{"compound": "Bi5SbS4Te5", "space_group": "P1", "system": "neutral Bi(Te) (next to 2 Bi and 1 Sb), 30-atom supercell, referenced to the pure elements", "method": "LDA", "remark": "doubtful: it includes the strain energy of another functional's geometry", "E_f [eV]": 0.53}
{"compound": "Ca3Ag2Al9", "space_group": "C2/m", "system": "neutral N(i), 28-atom supercell, referenced to the pure elements", "method": "GGA-PBEsol", "E_f [eV]": -0.93}
{"compound": "In3GaSb4", "space_group": "I-42m", "system": "neutral Ga vacancy, 40-atom cell, from the pure elements", "method": "PET-OMat-S (machine-learned potential)", "E_f [eV]": 1.86}
{"compound": "Y5S7", "space_group": "C2/m", "system": "neutral v(S) (site 4 of 4), 36-atom cell, S-rich growth conditions", "method": "LDA", "remark": "doubtful: it includes the strain energy of another functional's geometry", "E_f [eV]": 4.92}